Q: What does r²SCAN+D3(BJ) give for In₂Ga₂AlAs₃P₂ (Cm, monoclinic)?
A: The electron band mass is 0.09 m_e.

Q: What does SOGGA11 give for Cu₆AsN (Fm3̄m, cubic)?
A: The electron band mass is 0.24 m_e.

Task: estimate the LDA result for the tin scandium sulfide SnSc₄S₇ (P3̄m1, trigonal).
Answer: electron band mass 2.00 m_e

Task: estimate the SCAN result for Li₂SiF₆ (lithium hexafluorosilicate) (P3̄1m, trigonal).
Answer: electron band mass 0.69 m_e

Task: estimate the r²SCAN result for the calcium lanthanum niobium oxide Ca₂LaNbO₆ (I4/m, tetragonal).
Answer: electron band mass 0.97 m_e

Q: What does vdW-DF3-opt2 give for Pb2SiO4 (I4/mmm)?
A: The electron band mass is 0.33 m_e.

Task: estimate the HSE06 result for LaCuO2 (P63/mmc).
Answer: electron band mass 0.77 m_e

Task: estimate the optB88-vdW+U result for the lutetium gold oxide LuAuO₂ (P6₃/mmc, hexagonal).
Answer: electron band mass 0.59 m_e

Task: estimate the WC result for AlGaV2O8 (Cm) (remark: doubtful).
Answer: electron band mass 1.98 m_e

Task: estimate the rSCAN result for Be4SeO3 (P-43m).
Answer: electron band mass 0.44 m_e

Task: estimate the HSE06 result for the calcium silver gallium telluride CaAgGaTe₃ (Cm, monoclinic).
Answer: electron band mass 0.19 m_e

Task: estimate the TASK result for the magnesium thallium indium chloride MgTlInCl₄ (Cm, monoclinic).
Answer: electron band mass 0.84 m_e

Task: estimate the HSE06 result for AlGa₃O₄F₄ (P6̄m2, hexagonal).
Answer: electron band mass 0.36 m_e

Q: What does r²SCAN give for Hf2TaIrO8 (Cmm2)?
A: The electron band mass is 0.65 m_e.

Task: estimate the AM05 result for Fr2KScBr2Cl4 (I4/mmm) (remark: doubtful).
Answer: electron band mass 2.60 m_e

Task: estimate the LDA result for the potassium vanadium selenide K₃VSe₄ (I4̄3m, cubic).
Answer: electron band mass 0.87 m_e

Task: estimate the r²SCAN+D3(BJ) result for Lu₂HfZrN₂O₄ (C2, monoclinic).
Answer: electron band mass 0.60 m_e

Task: estimate the SG4 result for ScTaN₂O (Ima2, orthorhombic).
Answer: electron band mass 0.41 m_e

Task: estimate the r²SCAN+D3(BJ)-ATM result for Rb₂NbSeBr₃Cl₂ (Fmm2, orthorhombic) (remark: doubtful).
Answer: electron band mass 1.70 m_e

Q: What does HSE06 give for SrGeAs₂O₈ (C2/m, monoclinic)?
A: The electron band mass is 0.44 m_e.

Task: estimate the PBEsol result for the cesium rubidium magnesium iodide CsRb₂MgI₅ (Immm, orthorhombic).
Answer: electron band mass 0.38 m_e

Task: estimate the LDA result for ordered Cs₀.₂₅Li₀.₇₅Br (Pm3̄m, cubic).
Answer: electron band mass 0.37 m_e

Task: estimate the PBEsol result for the magnesium tin chloride MgSnCl₆ (R3̄, rhombohedral).
Answer: electron band mass 0.64 m_e

Q: What does AM05 give for Ag₄Cd₂Si₂Se₇S (Pm, monoclinic)?
A: The electron band mass is 0.10 m_e.

Task: estimate the r²SCAN result for BeMg₃SeTe₂S (Cm, monoclinic).
Answer: electron band mass 0.31 m_e

Task: estimate the PBEsol result for SrBePH (P3m1).
Answer: electron band mass 0.79 m_e

Task: estimate the PBEsol result for the scandium gallium aluminum nitride ScGa₂AlN₄ (Pmm2, orthorhombic).
Answer: electron band mass 0.29 m_e

Q: What does LDA give for CaC4Se4 (I41/amd) (remark: doubtful)?
A: The electron band mass is 0.63 m_e.

Task: estimate the PBEsol result for Zn₄S₂SeTe (P4̄m2, tetragonal).
Answer: electron band mass 0.12 m_e

Q: What does HISS+SOC give for the strontium silver sulfide SrAg₂S₂ (P3̄m1, trigonal)?
A: The electron band mass is 0.23 m_e.

Q: What does r²SCAN give for In₃BP₄ (Amm2, orthorhombic)?
A: The electron band mass is 0.11 m_e.

Q: What does PBEsol give for the manganese hafnium fluoride MnHfF₆ (P1̄, triclinic) (remark: doubtful)?
A: The electron band mass is 2.09 m_e.